Calculated properties

CdPbAsCl (P3m1), at p = 1.5 GPa by LDA → density of states within about 0.2 eV of the Fermi energy 0.216 states/eV per atom
Co6ZnGeC2 (P4/mmm) by PBE → density of states within about 0.2 eV of the Fermi energy 0.566 states/eV per atom
BaAl₄ (I4/mmm), at p = 2 GPa by r2SCAN → density of states within about 0.2 eV of the Fermi energy 0.245 states/eV per atom, temperature of fusion (T_fus) 1465 K; vs lab value: BaAl4 (I4/mmm) at ambient pressure: melting point = 1097 °C
hcp Zn, at p = 5 GPa by PBEsol → density of states within about 0.2 eV of the Fermi energy 0.189 states/eV per atom
Ba₂ZrRuO₆ (Fm3̄m) by RPBE → density of states within about 0.2 eV of the Fermi energy 0.281 states/eV per atom, spin polarisation near the Fermi level -99.53 %, max. atomic spin moment ms 1.112 Bohr magnetons
rock-salt ZrC (Fm-3m) by PBE → density of states within about 0.2 eV of the Fermi energy 0.152 states/eV per atom, avg. Fermi velocity vF 5.623 10⁵ m/s, Voigt–Reuss–Hill shear modulus 165.2 GPa, Young's modulus (Voigt–Reuss–Hill average) 399.8 GPa, C11 470.6 GPa, C12 109.5 GPa; vs lab value: shear modulus = 173 GPa (298 K), Young's modulus = 400 GPa (ceramic, typical value), C11 = 472 GPa (single crystal, 298 K, carbon-deficient, ZrC0.89 to ZrC0.94), C12 = 99 GPa (rock salt, single crystal)
BaTaTe₃ (P6₃/mmc) by PBE → density of states within about 0.2 eV of the Fermi energy 0.436 states/eV per atom
CoNi₃Ge₂Si₂ (Pm), +1.6% isotropic strain within the (010) plane by PBE → density of states within about 0.2 eV of the Fermi energy 0.320 states/eV per atom, ΔE vs. the undeformed cell 1.905 meV per atom, avg. in-plane stress (+ = tension) 1.895 GPa
GeSiCSn (Pmm2) by PBE → density of states within about 0.2 eV of the Fermi energy 0.291 states/eV per atom, avg. Fermi velocity vF 7.914 10⁵ m/s
VSi₃ (Pm3̄n), in the VGe₃ lattice by r²SCAN+rVV10 → density of states within about 0.2 eV of the Fermi energy 0.483 states/eV per atom, spin polarisation near the Fermi level -46.54 %, max. atomic spin moment ms 1.687 Bohr magnetons
Cu2Cr2PAs (P4mm), +3.6% shear strain between [110] and [001] by LDA → density of states within about 0.2 eV of the Fermi energy 0.479 states/eV per atom, spin polarisation near the Fermi level 2.11 %, max. atomic spin moment ms 2.824 Bohr magnetons
Ru5Pt3Ni2 (P2/m) by LDA (remark: doubtful) → density of states within about 0.2 eV of the Fermi energy 1.354 states/eV per atom
NbZrCrN₃ (I4mm) by AM05 (remark: not the ground state) → density of states within about 0.2 eV of the Fermi energy 0.384 states/eV per atom, spin polarisation near the Fermi level -2.18 %, max. atomic spin moment ms 2.501 Bohr magnetons
MnNbAs₂ (P3̄m1), +2% isotropic strain within the (0001) plane by PW91 → density of states within about 0.2 eV of the Fermi energy 0.721 states/eV per atom, avg. Fermi velocity vF 3.024 10⁵ m/s, spin polarisation near the Fermi level -26.75 %, max. atomic spin moment ms 2.370 Bohr magnetons
MoFeB₂ (Pmc2₁), +2% isotropic strain within the (100) plane by PBE → density of states within about 0.2 eV of the Fermi energy 0.638 states/eV per atom, spin polarisation near the Fermi level -40.96 %, max. atomic spin moment ms 1.459 Bohr magnetons
Li₃Au (Fm3̄m) by r²SCAN+D4 → density of states within about 0.2 eV of the Fermi energy 0.307 states/eV per atom, avg. Fermi velocity vF 7.682 10⁵ m/s